Calculated properties

- triclinic Ag2Hg2SiSeS4 (No. 1): DFT (r2SCAN) total magnetic moment per atom 0.0 Bohr magnetons per atom
- Pd5Cu12As6 (P31m): DFT (r2SCAN) total magnetic moment per atom 0.0 Bohr magnetons per atom
- hexagonal TlBi2 (No. 191): r2SCAN+rVV10 total magnetic moment per atom 0.0 Bohr magnetons per atom
- tetragonal Zn3CrO6 (No. 113): r2SCAN+rVV10 total magnetic moment per atom 0.0 Bohr magnetons per atom
- rhombohedral Mg14Sb9 (No. 166): r2SCAN+rVV10 total magnetic moment per atom 0.0 Bohr magnetons per atom
- tetragonal Rb5In4I9 (No. 123): r2SCAN+rVV10 total magnetic moment per atom 0.0 Bohr magnetons per atom
- orthorhombic Sr4GeTe2 (No. 55): r2SCAN+rVV10 total magnetic moment per atom 0.0 Bohr magnetons per atom
- tetragonal Ag8NbP7N16 (No. 81): r2SCANh total magnetic moment per atom 0.0 Bohr magnetons per atom
- tetragonal K4Bi2H (No. 135): DFT (r2SCAN) (remark: the magnetic order is undecided) total magnetic moment per atom 0.1 Bohr magnetons per atom
- monoclinic Li20Al4H7F25 (No. 8): DFT (r2SCAN) total magnetic moment per atom 0.0 Bohr magnetons per atom
- trigonal NaNbN2 (No. 152): DFT (r2SCAN) total magnetic moment per atom 0.0 Bohr magnetons per atom
- monoclinic RbCaAgSnO4 (No. 11): DFT (r2SCAN) total magnetic moment per atom 0.0 Bohr magnetons per atom
- AlP (I-43d): DFT (r2SCAN) total magnetic moment per atom 0.0 Bohr magnetons per atom
- Ta12Nb12Sn7C12 (P-6m2): DFT (r2SCAN) total magnetic moment per atom 0.0 Bohr magnetons per atom
- LaMnSb2 (P4/nmm): DFT (r2SCAN) (remark: the magnetic order is undecided) total magnetic moment per atom 0.0 Bohr magnetons per atom
- Ti8Ga5N4 (P-6m2): DFT (PBEsol) total magnetic moment per atom 0.0 Bohr magnetons per atom
- tetragonal Pt4Ge8P (No. 99): DFT (r2SCAN) total magnetic moment per atom 0.0 Bohr magnetons per atom
- monoclinic Ga3CrO6 (No. 11): r2SCAN+U (remark: the magnetic order is undecided) total magnetic moment per atom 0.3 Bohr magnetons per atom
- rhombohedral ScSiTe3 (No. 148): r2SCAN+rVV10 total magnetic moment per atom 0.0 Bohr magnetons per atom
- tetragonal LaRhC2 (No. 76): hybrid DFT (HSE06) total magnetic moment per atom 0.0 Bohr magnetons per atom
- Sn5Se8 (R-3m): r2SCAN+rVV10 total magnetic moment per atom 0.0 Bohr magnetons per atom
- Ta4V3WSi16 (P222): DFT (r2SCAN) total magnetic moment per atom 0.0 Bohr magnetons per atom
- monoclinic NaBi3O3SICl (No. 11): r2SCAN+rVV10 total magnetic moment per atom 0.0 Bohr magnetons per atom
- cubic LaCu4Ag (No. 216): DFT (r2SCAN) total magnetic moment per atom 0.0 Bohr magnetons per atom
- wurtsalt ZnZrN2 (No. 156): hybrid DFT (HSE06) total magnetic moment per atom 0.0 Bohr magnetons per atom
- monoclinic CaNdSc4O8 (No. 14): DFT (r2SCAN) (remark: 4f moments left out) total magnetic moment per atom 0.0 Bohr magnetons per atom
- orthorhombic RaAg2SiS4 (No. 40): hybrid DFT (HSE06) total magnetic moment per atom 0.0 Bohr magnetons per atom
- tetragonal YNiSi (No. 109): DFT (r2SCAN) total magnetic moment per atom 0.0 Bohr magnetons per atom
- trigonal Er2O2Se (erbium oxyselenide) (No. 164): DFT (r2SCAN) (remark: 4f moments left out) total magnetic moment per atom 0.0 Bohr magnetons per atom
- tetragonal Na7AgTe4 (No. 137): r2SCAN+rVV10 total magnetic moment per atom 0.0 Bohr magnetons per atom
- La2BC (C2/m): DFT (PBEsol) total magnetic moment per atom 0.0 Bohr magnetons per atom
- orthorhombic Ni3Ge2Si (No. 59): DFT (r2SCAN) total magnetic moment per atom 0.0 Bohr magnetons per atom